First-principles data

Ba3SnN (space group P63/mmc, #194)
functional: vdW-DF3-opt2
average DOS within approximately ±0.2 eV of the Fermi level: 0.960 states/eV per atom

(100)-oriented NbMoN surface (space group P4/nmm, #129), 6.1 Å thick film
functional: DFT-r2SCAN
average DOS within approximately ±0.2 eV of the Fermi level: 0.598 states/eV per atom

(010)-oriented Ag2AlTe3 surface (space group Cc, #9), 19.9 Å thick film
functional: v2-sregTM
average DOS within approximately ±0.2 eV of the Fermi level: 0.617 states/eV per atom

YTe2 (space group P4/nmm)
functional: DFT-HSE06
average DOS within approximately ±0.2 eV of the Fermi level: 0.143 states/eV per atom